{"compound": "LaYO3", "space_group": "P3m1", "system": "(11-20) surface, 7.6 Å film", "method": "PBE0@PBE", "ionization potential [eV]": 5.77}
{"compound": "4H-Ge(0001) surface", "space_group": "P63/mmc", "system": "20.0 Å film, hydrogen-capped", "method": "revPBE", "ionization potential [eV]": 4.23}
{"compound": "Pt3SSe5", "space_group": "R3", "system": "nanosheet, 2 layers", "method": "PBE+D3(BJ)", "remark": "doubtful", "ionization potential [eV]": 5.06}
{"compound": "ilmenite CdSnO3", "space_group": "R-3", "system": "(0001) surface, 5.0 Å film", "method": "PBE+D3", "ionization potential [eV]": 6.25}
{"compound": "A-type Sc2O3(0001) surface", "system": "5.6 Å film", "method": "r²SCAN", "ionization potential [eV]": 7.41}
{"compound": "alpha-cristobalite SiO2(001) surface", "space_group": "P41212", "system": "8.5 Å film", "method": "GGA-PBE", "ionization potential [eV]": 7.88, "measured": "SiO2 (amorphous): ionisation energy = 9.4 eV"}
{"compound": "Cd2ZnS3(100) surface", "space_group": "C2", "system": "12.0 Å film", "method": "r2SCAN+D4", "ionization potential [eV]": 6.29}
{"compound": "InGa2SbAs2(11-20) surface", "space_group": "P3m1", "system": "10.7 Å film", "method": "PBE+D3", "ionization potential [eV]": 4.79}